Computed values

Al₃CoNiRh (space group #156)
functional: hybrid DFT (HSE06)
DOS within ~0.2 eV of E_F: 0.208 states/eV per atom
DOS spin polarization near E_F: 30.01 %
maximum local spin moment: 1.502 μB

CdS₂Te₃Zn₄ (space group #8)
functional: PET-OMat-S (machine-learned potential)
compression modulus: 48 GPa

C₄Hf₅N (space group #12), (1 1 0) surface, d_slab = 12.3 Å
functional: GAM
DOS within ~0.2 eV of E_F: 0.261 states/eV per atom

O₁₂SrW₄ (space group #229), neutral interstitial W, 34-atom supercell, referenced to the pure elements
functional: DFT (r2SCAN)
remark: doubtful: the cell's symmetry or starting geometry may have kept it from a lower structure
formation energy E_f: 5.7 eV